Calculated properties

When O at an interstitial site (O_i) in platinum silicide (Pnma, #62) is calculated with RPBE + defect scattering theory (remark: not checked against measurements; the crystal distorts easily, so it may depend on the cell; may depend on the cell's size), the direction-averaged residual resistivity per atomic percent in the dilute limit is 29.3 μΩ cm per at.%.
When interstitial B in NbSi2 (P6222) is calculated with LAK + defect scattering theory (remark: not checked against measurements), the direction-averaged residual resistivity per atomic percent in the dilute limit is 29.8 μΩ cm per at.%.